Simulation summary

HSE06 hybrid DFT run on AgAsMn in P4/nmm finished: theoretical smallest direct gap = 0.84 eV